Calculated properties

Cr₂₃C₆ (Fm3̄m), vanadium atom occupying a Cr lattice site (12-fold site), on 1 of 23 sublattice sites / r2SCAN / substitution energy: -0.58 eV
HfRu6Zn (P-6m2) / r2SCAN / bulk modulus: 246 GPa
SrSiV₂O₈ (P3̄) / HSE06 / lattice constant a: 5.284 Å / lattice constant c: 6.618 Å / density: 3.587 g/cm³ / mean distance to the nearest neighbour: 1.767 Å / shortest distance between two atoms: 1.625 Å
GaZn₆Ag₃B₂O₁₂ (I222) / MACE-MPA-0 (machine-learned potential) / transverse speed of sound in a polycrystal: 2.671 km/s / elastic Debye temperature: 395.2 K
BiFeSbF₈ (Cm) / PBEsol / largest spin moment on one atom: 3.452 μB / energy of mixing from FeBi2F8 and FeSb2F8 in the C2/m structure: 6.657 meV/atom
PdNiCo₁₀Mn₈ (I4/mmm) / PET-OMat-S (machine-learned potential) / energy of mixing from Mn4Co5Ni and Mn4Co5Pd in the P4/mmm structure: 7.019 meV/atom
Pb10Mg2Te5Se6S (I4mm) / PET-OMat-S (machine-learned potential) (remark: doubtful: the cell and its end members may not have kept one structure) / energy of mixing from Pb5MgSe3S3 and Pb5MgTe3Se3 in the P4/mmm structure: 3.424 meV/atom
BaCaPt2Ga2 (P-3m1) / r2SCAN / lattice constant a: 4.395 Å / lattice constant c: 8.425 Å / density: 8.332 g/cm³ / mean distance to the nearest neighbour: 2.793 Å / shortest distance between two atoms: 2.537 Å
B₅P₂As₂Sb (R3m) / HSE06 / calculated widest gap near the Fermi level: 0.942 eV / calculated gap between filled and empty levels: 0.942 eV
CuLiBaAs₂ (P4/nmm) / HSE03 / density of states within about 0.4 eV of the Fermi level: 0.326 states/eV per atom
Pb₃La₅Se (P6₃/mcm), neutral Se self-interstitial, simulation box of 36 atoms / r2SCAN / largest shift of a host atom: 1.171 Å
Ga3B2As5 (Imm2), neutral Ga vacancy (site 1 of 2), 70-atom cell / r2SCAN / mean outward shift of the defect site's first shell of neighbours: -0.245 Å / largest shift of a host atom: 0.395 Å
AlIn₅N₅As (P3m1), neutral In vacancy (site 4 of 5), 36-atom cell, chemical potentials of the pure elements / HSE06 (remark: doubtful: it includes the strain energy of another functional's geometry) / defect formation energy: -0.53 eV
SrCO3 (P21/m), (010) surface, 5.1 Å film / HSE06 / ionization energy: 7.44 eV
WNb₂HfN₄ (P6̄m2), neutral N self-interstitial, 32-atom cell, chemical potentials of the pure elements / HSE06 (remark: doubtful: it includes the strain energy of another functional's geometry) / defect formation energy: 2.58 eV
Zn₃Cd₃S₂Te₂Se₂ (Pm) / Stillinger-Weber (force field) / volume: 26.0 Å³/atom
Rb₂PBr₅ (I4mm) / PET-OMat-S (machine-learned potential) / elastic constant C44: 5.19 GPa / Poisson's ratio (Hill average): 0.273 / longitudinal speed of sound in a polycrystal: 2.178 km/s / transverse speed of sound in a polycrystal: 1.217 km/s / elastic Debye temperature: 119.8 K
PdPtS₄ (P2₁/c), I atom occupying a S lattice site (next to 2 Pd and 1 S), doped with 3.12% iodine / AK13 / net spin moment of the cell: 0.998 μB / largest spin moment on one atom: 0.424 μB
SnPt₂LaP (Cmme), C atom occupying a P lattice site, on 1 of 6 sublattice sites / r2SCAN / density of states within about 0.4 eV of the Fermi level: 0.456 states/eV per atom
AlAsSiS (P3m1), sheet, 2L / LDA / mean electron mass: 0.61 m_e
Ruddlesden–Popper Ti₃Sr₄O₁₀, Br atom occupying an O lattice site (site 1 of 4), doped with 5% bromine / r2SCAN / lattice constant c: 28.20 Å / mean distance from the doped site to its 2 nearest neighbours: 2.415 Å / change in volume per atom: 5.578 %
PdCoRh₂Sc₄ (R3̄m), (101̄0) face, thickness t = 6.5 Å / HSE06 / calculated band gap: 0.00 eV
Ir₂RuW₃ (P4/mmm), (101) face, thickness t = 8.0 Å / r2SCAN / mean distance to the nearest neighbour: 2.634 Å / distance between the film's outermost nuclei: 6.909 Å / shortest distance between two atoms: 2.533 Å
VCo3 (Pm-3m), Ga substituting for Co, 1 in 24 / PBEsol / substitution energy: -0.19 eV